r²SCAN gives Li2HgSiS2Se2 (space group C2) a softest optical mode frequency at q = 0 (negative if unstable) of 47.33 cm^-1, an average high-frequency dielectric constant of 5.654 and a long-wavelength refractive index n_∞ averaged over polarisation directions of 2.378. HSE06 predicts that InSnBi (space group Cm) has a density of electronic states g(E) within roughly 0.4 eV on either side of the Fermi level of 0.475 states/eV per atom. SCAN+rVV10 gives Zr2RuZn intermetallic (space group P4/mmm) (remark: doubtful) a Fermi velocity averaged over the Fermi surface of 3.745 10⁵ m/s. optB88-vdW predicts that Al3BN2P2 (space group P-4m2) has a formation enthalpy of -0.98 eV per atom. rVV10 predicts that Sr2TeBr2 (space group R-3m) (+2.25% uniaxial deformation along [0001]) has a volume of 37.4 Å3/atom. PBEsol+DMFT predicts that HfPt2Ni intermetallic (space group I4/mmm) has a largest long-lived d-shell local moment in the paramagnetic state of 0.208 Bohr magnetons, a maximum equal-time d-shell moment of 1.020 Bohr magnetons and a quasiparticle mass enhancement of 1.382. GGA-PBEsol gives Rb2NaAsBr2Cl4 (space group I4/mmm) (at the lattice parameters of Cs2NaAsBr2Cl4) a softest optical mode frequency at q = 0 (negative if unstable) of -45.13 cm^-1, an average high-frequency dielectric constant of 3.385, a long-wavelength refractive index n_∞ averaged over polarisation directions of 1.840 and a linear birefringence (e-ray index minus o-ray index) of 0.089. GGA-PBEsol gives CuAlSnSe4 (copper aluminum tin selenide) (space group I-4) a softest optical mode frequency at q = 0 (negative if unstable) of 64.45 cm^-1. GGA-PBEsol gives Ni5Sn (space group C2/m) a softest optical mode frequency at q = 0 (negative if unstable) of 113.7 cm^-1. r²SCAN predicts that ZrNbMoPd intermetallic (space group F-43m) has a bulk resistivity at room temperature of 26.9 μΩ·cm. HSE06+D3(BJ) predicts that Sn2TiSe4Te2 (space group C2/m) (at a pressure of 4.5 GPa) has a density of electronic states g(E) within roughly 0.2 eV on either side of the Fermi level of 0.251 states/eV per atom. HSE06 predicts that InGa2AlAs4 (space group Pmm2) (-1.6% biaxial strain in the (001) plane) has a lattice parameter along the a axis of 4.020 Å, a lattice constant b of 4.024 Å, a lattice parameter c of 11.78 Å, a crystal density of 5.063 g/cm^3, a mean nearest-neighbour distance of 2.473 Å and a minimum distance from As to its nearest neighbors of 2.449 Å.